Computed values

Q: What does optB88-vdW give for Ga6PNAs3Sb in Pm, no. 6 (remark: doubtful: it includes the strain energy of another functional's geometry)?
A: The E_mix (ref. Ga6P2As3Sb and Ga6N2As3Sb, both Pmm2) is 11.81 meV/atom.